DFT results

Calculations on Cu5Au in Cm with DFT (r2SCAN) (remark: metallic, and in good metals electrons carry most of the heat) yield a bulk-to-shear modulus ratio of 3.56, a compressional wave velocity of 4.38 km s⁻¹, a shear wave velocity of 1.98 km s⁻¹, an average sound velocity of 2.23 km s⁻¹, a Debye characteristic temperature of 285 K and a theoretical minimum κL of 0.86 W/m-K.